DFT results

Task: estimate the r²SCAN+rVV10 result for the band of the O-H stretch of weakly hydrogen-bonded OH bonded to Al and Mo (one mode per cell) at the reacting site after the step O-H* + MoO2Cl2 → O-MoO2Cl* + HCl on AlN(10-10) with all Al on-top sites singly occupied by OH and all N on-top sites by H (0.9 nm² supercell) (remark: the product may have lower forms; rough for a hydrogen-bonded group).
Answer: Morse-corrected vibrational frequency 3500 cm^-1